[Bi(H2PO4)(H2O)7]²⁺(aq), square antiprismatic, singlet, ligand bound by 1 phosphoryl O, protonated at phosphoryl O ×2; ligand, in any protonation state: phosphate by ωB97M-V/SMD//B3LYP-D4 with no outer waters → Wiberg bond order from Bi to the ligand's phosphoryl O 0.35, lowest Bi–O(H2O) WBI 0.20, highest Wiberg bond index (WBI) between Bi and a coordinated water molecule 0.24